Calculated properties

crystal, case, method, O-Si distance in the transition state (breaking bond) [Å], magnitude of the transition state's imaginary frequency (rigid slab) [cm-1], net Bader charge on the adsorbate in the transition state [e], zero-point correction to the forward barrier [eV]
dissociation of surface-bound SiHOC(CH3)(CHC(CH3)(O)) into surface-bound acetylacetonate (acac) and SiH on Sc/Si-terminated ScSi(010) (axes c < a < b), acac: acetylacetonate, rev-vdW-DF2, 2.35, 187, -1.84, -0.04